| Crystal | Symmetry | Case | Functional | Mean distance from B to 2 N neighbours (for the defect's B) [Å] | Bond length C-B (at the defect) [Å] |
|---|---|---|---|---|---|
| wurtzite aluminum nitride | P6₃mc | C-B pair (C_{N}–B_{Al}), defect charge +2, Cs point symmetry | PBEsol at r2SCAN's lattice | 1.504 | 1.545 |